First-principles data

Compound	Symmetry	Case	observed	Method	Computed energy band gap [eV]
BaSr2Sb2	P-3m1	-	-	LDA+SOC	0.34
Si7Sn	I-42m	-	-	r2SCAN0	1.71
Cs6B2SO5	Pm	-	-	HSE	2.14
InZnPt	F-43m	-	-	GGA-PBEsol	0.00
AlCuRu2	P4/mmm	constrained to the Pt2CuAl lattice	-	r2SCAN-L	0.00
ZnBe3Se4	P-43m	+1.5% (110) biaxial strain, out-of-plane dimension fixed	-	M05-2X	5.66
SnCa4N4	P-1	constrained to the Ca4TiN4 lattice	-	r²SCAN	1.61
CdGeP2 chalcopyrite	-	(110) plane strained biaxially by -2%	unstrained CdGeP2 (I-42d): band gap 1.8 eV	HISS	2.03
AgZnVO4	I-4	+1.6% biaxial strain in the (100) plane, other dimensions held	-	HSE	3.99
Al5N2P2Sb	R3m	+2.25% strain along [11-20], no Poisson relaxation	-	HSE	0.00
Pd3Na2O4	Immm	uniaxial [001] strain of +2%	-	DD-RSH-CAM	2.69
Ca2Ir2AlSi	P4mm	-	-	GGA-PBEsol	0.00
CoFeTiSi	F-43m	constrained to the CrFeCoSi lattice	-	PBEsol+SOC	0.00
ScLaS3	Cmcm	-	-	mTASK	1.65
YScCuNi	F-43m	-	-	LDA	0.00
ZnPd2Mg6	P-3m1	-	-	r²SCAN	0.00